O_i in amorphous InGaZnO4 generated with a cooling rate of 3 K/ps, where the defect of charge 0 is a peroxide species, first O coordinated to Ga at 2.02 Å and In at 2.22 Å, second to In at 2.16 and 2.24 Å
functional: HISS
remark: a learned potential made the glass; not checked against measurements, and a related check on crystals missed; one site in one model
transition level below conduction band (0/-2): 1.38 eV
transition level above valence band (0/-2): 2.28 eV